1. Si–N bond cleavage by F⁻ in the silicon nitride cluster model Si(NH₂)₂F-NHSiH₃ in aqueous solution, 1 M etchant, 4 more waters treated explicitly, associative channel: ωB97M-V/SMD//B3LYP-D4 (remark: this method missed its lab check; the change with temperature is unreliable; probably overstates the barrier, as another protonated group would leave first; ωB97M-V's Si-N barriers are far below those from measured etch rates) Gibbs energy barrier at 80 °C (largest rise from the reactants or any minimum reached first) 79.4 kJ/mol, log10 of the Eyring rate per bond in s⁻¹ (80 °C, 1 mol/L of etchant) 1.1
2. reaction of H₃O⁺(aq) with the GaP model cluster GaCl₂(H₂O)-PH₂ that hydrolyzes the Ga–P bond, 3 additional explicit water molecules, 1 M etchant, hydrolysis: ωB97M-V/SMD//B3LYP-D4 (remark: this method missed its lab check; the change with temperature is unreliable; the metal has fewer neighbors than in many solids, so may react far more easily than its film; the metal may hold too few waters; ωB97M-V's barriers on metals are below measured ones) Gibbs energy barrier at 80 °C (largest rise from the reactants or any minimum reached first) 74.3 kJ/mol, log10 of the Eyring rate per bond in s⁻¹ (80 °C, 1 mol/L of etchant) 1.9, Gibbs energy barrier at 160 °C (largest rise from the reactants or any minimum reached first) 90.9 kJ/mol, log10 of the Eyring rate per bond in s⁻¹ (160 °C, 1 mol/L of etchant) 2.0
3. HCl-mediated Ga–O bond scission in the Ga₂O₃ model cluster GaF₂(H₂O)-OGa(OH)₂(H₂O) in water, via initial addition of the incoming ligand to the metal, 1 M etchant as a preformed complex, 3 added explicit waters: ωB97M-V/SMD//B3LYP-D4 (remark: this method missed its lab check; the change with temperature is unreliable; the metal has fewer neighbors than in many solids, so may react far more easily than its film; the metal may hold too few waters; ωB97M-V's barriers on metals are below measured ones; forms with a further bridge, which can be much lower, were left out) Gibbs energy barrier at 80 °C (largest rise from the reactants or any minimum reached first) 43.9 kJ/mol, log10 of the Eyring rate per bond in s⁻¹ (80 °C, 1 mol/L of preassociated etchant) 6.4
4. Si(OH)F-Si bond cleavage on model Si(100) (edge of a Si10 cage, H caps, etchant: OH⁻, solvent: water), 1 M etchant, 3 more waters treated explicitly, associative channel: ωB97M-V/SMD//B3LYP-D4 (remark: this method missed its lab check; the change with temperature is unreliable) Gibbs energy barrier at 80 °C (largest rise from the reactants or any minimum reached first) 61.1 kJ/mol, log10 of the Eyring rate per bond in s⁻¹ (80 °C, 1 mol/L of etchant) 3.8
5. W–O bond cleavage in WO₂(OH)-OWO₂OH (WO₃ cluster model) by HO₂⁻ in aqueous solution with the anion's O–O bond left intact, plus 3 explicit H2O, etchant conc. 1 M, route beginning with attachment of the incoming group to the metal: ωB97M-V/SMD//B3LYP-D4 (remark: this method missed its lab check; the change with temperature is unreliable; rough, as its top isn't a saddle; the metal has fewer neighbors than in many solids, so may react far more easily than its film; the metal may hold too few waters; ωB97M-V's barriers on metals are below measured ones; forms with a further bridge, which can be much lower, were left out) Gibbs energy barrier at 80 °C (largest rise from the reactants or any minimum reached first) 27.5 kJ/mol, log10 of the Eyring rate per bond in s⁻¹ (80 °C, 1 mol/L of etchant) 8.8
6. Si–N bond rupture upon HF attack on the silicon nitride model compound Si(NH₂)₂F-NHSiH₃ in aqueous media, 1 M etchant, 4 more waters treated explicitly, associative channel: ωB97M-V/SMD//B3LYP-D4 (remark: this method missed its lab check; the change with temperature is unreliable; probably overstates the barrier, as another protonated group would leave first; ωB97M-V's Si-N barriers are far below those from measured etch rates) Gibbs energy barrier at 80 °C (largest rise from the reactants or any minimum reached first) 57.8 kJ/mol, log10 of the Eyring rate per bond in s⁻¹ (80 °C, 1 mol/L of etchant) 4.3
7. Si–Si bond scission by HF₂⁻ in water for the silicon model cluster Si(SiH₃)(OH)₂–SiH₃, 1 M etchant, 3 more waters treated explicitly, associative channel: ωB97M-V/SMD//B3LYP-D4 (remark: this method missed its lab check; the change with temperature is unreliable) Gibbs energy barrier at 80 °C (largest rise from the reactants or any minimum reached first) 57.6 kJ/mol, log10 of the Eyring rate per bond in s⁻¹ (80 °C, 1 mol/L of etchant) 4.3
8. aqueous oxidation of the Si-Si bond of SiF-Si under the dimer of a nine-atom cage cut from Si(100) and capped with H (a cluster model of silicon) by H2O2, 3 additional explicit water molecules, 1 M etchant, stepwise oxidation: ωB97M-V/SMD//B3LYP-D4 (remark: this method missed its lab check; the change with temperature is unreliable) Gibbs energy barrier at 80 °C (largest rise from the reactants or any minimum reached first) 96.0 kJ/mol, log10 of the Eyring rate per bond in s⁻¹ (80 °C, 1 mol/L of etchant) -1.3
9. the aqueous cleavage of the Si-N bond of Si(NHSiH3)3-NH2 (a cluster model of silicon nitride) by H3PO4 with H3O⁺, 3 further explicit waters, etchant at 1 mol/L, its parts already together, associative path: ωB97M-V/SMD//B3LYP-D4 (remark: this method missed its lab check; the change with temperature is unreliable; ωB97M-V's Si-N barriers are far below those from measured etch rates) Gibbs energy barrier at 80 °C (largest rise from the reactants or any minimum reached first) 15.1 kJ/mol, log10 of the Eyring rate per bond in s⁻¹ (80 °C, 1 mol/L of preassociated etchant) 10.6, Gibbs energy barrier at 160 °C (largest rise from the reactants or any minimum reached first) 20.1 kJ/mol, log10 of the Eyring rate per bond in s⁻¹ (160 °C, 1 mol/L of preassociated etchant) 10.5
10. the aqueous oxidation of the Ge-Si bond of Ge(SiH3)(OH)2-SiH3 (a cluster model of SiGe) by Cl2, 3 further explicit waters, etchant at 1 mol/L, one-step oxidation: ωB97M-V/SMD//B3LYP-D4 (remark: this method missed its lab check; the change with temperature is unreliable; ωB97M-V's barriers for Ge and SiGe are far above those from measured etch rates) Gibbs energy barrier at 80 °C (largest rise from the reactants or any minimum reached first) 91.2 kJ/mol, log10 of the Eyring rate per bond in s⁻¹ (80 °C, 1 mol/L of etchant) -0.6
11. Ge–Si oxidation by H₂SO₅(aq) in SiGe modeled as the GeH₂(SiH₃)-SiH₃ cluster, 3 additional explicit water molecules, 1 M preassociated etchant, single-step oxidation: ωB97M-V/SMD//B3LYP-D4 (remark: this method missed its lab check; the change with temperature is unreliable; ωB97M-V's barriers for Ge and SiGe are far above those from measured etch rates) Gibbs energy barrier at 80 °C (largest rise from the reactants or any minimum reached first) 139.8 kJ/mol, log10 of the Eyring rate per bond in s⁻¹ (80 °C, 1 mol/L of preassociated etchant) -7.8, Gibbs energy barrier at 130 °C (largest rise from the reactants or any minimum reached first) 148.4 kJ/mol, log10 of the Eyring rate per bond in s⁻¹ (130 °C, 1 mol/L of preassociated etchant) -6.3
12. Hf(OH)₃-NH₂ + HF₂⁻ reaction in water (Hf–N cleavage, cluster model of an oxidized Hf nitride surface), plus 3 explicit H2O, etchant conc. 1 M, route beginning with attachment of the incoming group to the metal: ωB97M-V/SMD//B3LYP-D4 (remark: this method missed its lab check; the change with temperature is unreliable; the metal has fewer neighbors than in many solids, so may react far more easily than its film; the metal may hold too few waters; ωB97M-V's barriers on metals are below measured ones) Gibbs energy barrier at 80 °C (largest rise from the reactants or any minimum reached first) 53.7 kJ/mol, log10 of the Eyring rate per bond in s⁻¹ (80 °C, 1 mol/L of etchant) 4.9
13. aqueous cleavage of the Si-C bond of Si(OH)3-CH2Cl (a cluster model of a low-k film, as made or after a plasma) by HF2⁻, 1 M etchant, 3 more waters treated explicitly, associative channel: ωB97M-V/SMD//B3LYP-D4 (remark: this method missed its lab check; the change with temperature is unreliable) Gibbs energy barrier at 80 °C (largest rise from the reactants or any minimum reached first) 139.2 kJ/mol, log10 of the Eyring rate per bond in s⁻¹ (80 °C, 1 mol/L of etchant) -7.7
14. breaking of the Zr-O bond in a cluster model of ZrO₂, Zr(OH)₃-OZr(OH)₃, by HF with H₃O⁺ participation in the aqueous phase, via initial addition of the incoming ligand to the metal, 1 M etchant as a preformed complex, 3 added explicit waters: ωB97M-V/SMD//B3LYP-D4 (remark: this method missed its lab check; the change with temperature is unreliable; the metal has fewer neighbors than in many solids, so may react far more easily than its film; the metal may hold too few waters; ωB97M-V's barriers on metals are below measured ones; forms with a further bridge, which can be much lower, were left out) Gibbs energy barrier at 80 °C (largest rise from the reactants or any minimum reached first) 49.9 kJ/mol, log10 of the Eyring rate per bond in s⁻¹ (80 °C, 1 mol/L of preassociated etchant) 5.5
15. the aqueous oxidation of the Si-Si bond of SiH3-SiH3 (a cluster model of silicon) by H2O2 with F⁻, 3 further explicit waters, etchant at 1 mol/L, its parts already together, multistep oxidation: ωB97M-V/SMD//B3LYP-D4 (remark: this method missed its lab check; the change with temperature is unreliable) Gibbs energy barrier at 80 °C (largest rise from the reactants or any minimum reached first) 110.3 kJ/mol, log10 of the Eyring rate per bond in s⁻¹ (80 °C, 1 mol/L of preassociated etchant) -3.4
16. hydrolysis of the Si–O bond of Si(CH₃)₂(OH)-OSiH₃ (a low-k organosilicate cluster model) in aqueous solution, microsolvated by 3 additional waters, in pure water, associative channel: ωB97M-V/SMD//B3LYP-D4 (remark: this method missed its lab check; the change with temperature is unreliable) Gibbs energy barrier at 80 °C (largest rise from the reactants or any minimum reached first) 139.7 kJ/mol, log10 of the Eyring rate per bond in s⁻¹ (80 °C, in pure water) -7.8, Gibbs energy barrier at 160 °C (largest rise from the reactants or any minimum reached first) 154.9 kJ/mol, log10 of the Eyring rate per bond in s⁻¹ (160 °C, in pure water) -5.7